First-principles data

[r²SCAN+rVV10] C₁₆H₁₈ClNO (#2): principal component of the electric field gradient at the oxygen site = -18.4 ×10²¹ V/m², quadrupole asymmetry parameter for oxygen = 0.42, abs(C_Q) for O = 11.4 MHz, highest O NQR frequency = 3.31 MHz, principal component of the electric field gradient at the nitrogen site = -7.95 ×10²¹ V/m², quadrupole asymmetry parameter for nitrogen = 0.11
[r2SCAN] BaRhSnGe (P4/nmm): principal component of the electric field gradient at the tin site = -11.7 ×10²¹ V/m², quadrupole asymmetry parameter for tin = 0.00, principal component of the electric field gradient at the germanium site = -2.35 ×10²¹ V/m², quadrupole asymmetry parameter for germanium = 0.00, abs(C_Q) for Ge = 11.2 MHz, highest Ge NQR frequency = 1.86 MHz
[r2SCAN] YbAg (#221): real part ε_1 of the complex permittivity for 633 nm light = -4.5, imaginary permittivity ε″ at 633 nm = 7.8
[r2SCAN] AuGa (#140): average volume of gold atoms by Bader partitioning = 28.9 Å³, average volume of gallium atoms by Bader partitioning = 14.7 Å³